DFT results

Within DFT-HSE06, a single arsenic vacancy near the interface of fully strained Al0.25Ga0.75As on (001)-oriented GaAs (2.1 Å into Al0.25Ga0.75As from interface 1, local environment 1 Al + 3 Ga) (remark: one site in one model; a metastable level; this method missed its lab check) is found to have a (+3/+2) charge transition level above the VBM of GaAs of 0.03 eV, a depth of the (+3/+2) level below the GaAs conduction band minimum of 1.22 eV, a (+3/+2) charge transition level above the VBM of Al0.25Ga0.75As of 0.17 eV, a depth of the (+3/+2) level below the Al0.25Ga0.75As conduction band minimum of 1.41 eV, a (+1/0) charge transition level above the VBM of GaAs of 0.68 eV and a depth of the (+1/0) level below the GaAs conduction band minimum of 0.57 eV.